With PBE, we obtain for Y2GeSiO7 (Cm) a shortest distance from Si to its first shell of neighbours of 1.645 Å and a longest distance from Si to its first shell of neighbours of 1.658 Å.
With PBE, we obtain for C2 Si3 (Cm) a shortest distance from Si to its first shell of neighbours of 1.848 Å and a longest distance from Si to its first shell of neighbours of 2.392 Å.
With PBEsol, we obtain for Ge1 Ir3 Pt1 Si3 (Pm) a shortest distance from Si to its first shell of neighbours of 2.393 Å and a longest distance from Si to its first shell of neighbours of 2.840 Å.
With PBE, we obtain for Hf1 Si8 Ti2 Zr1 (Cm) a shortest distance from Si to its first shell of neighbours of 2.408 Å and a longest distance from Si to its first shell of neighbours of 3.127 Å.